We ran ωB97M-V/SMD//B3LYP-D4 with no outer waters on aqueous [Co(C2H3N3)2(H2O)4]³⁺ (octahedral, singlet, ligand bound by 2 ring N, protonated at ring N ×2; ligand, in any protonation state: 1,2,4-triazole) and found that its lowest Wiberg bond order from Co to the ligand's ring N is 0.46, its highest Wiberg bond order from Co to the ligand's ring N is 0.47, its lowest Co–OH2 Wiberg bond index is 0.30 and its greatest Co–O<sub>w</sub> Wiberg index among the water ligands is 0.36.